We ran RPBE at r2SCAN's lattice on the nitrogen-germanium pair (N_Si–Ge_Si) in silicon (q = -1, C3v) and found that its mean N–Si distance over 3 neighbors of the defect N atom in a 64-site cell with one k-point is 1.850 angstrom.